Simulation summary

short-circuited TiN(111)/Pca2_1-Hf₀.₅Zr₀.₅O₂(001)/TiN(111) heterostructure with each electrode terminated by its Ti plane, 8 cation planes thick, ordered alloy, rock-salt TiN strained to fit the film, abrupt single-domain model, polarization counted from cubic fluorite, polarized from bottom to top, with one added O atom between cation planes 2 and 3 from the bottom, one per 79 Å², neutral cell
functional: PBEsol with a finer k-mesh on r2SCAN+rVV10 geometries
remark: not checked against measurements; the film became distorted at an interface
formation energy of the inserted oxygen atom relative to O₂ at 0 K, uncorrected: -2.81 eV